tetragonal Ca2Pt4Zn3Ga in P-4m2, tetragonal | DFT (r2SCAN) | absorption of a small sphere in water (400 to 700 nm): 22 μm²/μm³ | absorption of a small sphere in water (700 to 1350 nm): 4.4 μm²/μm³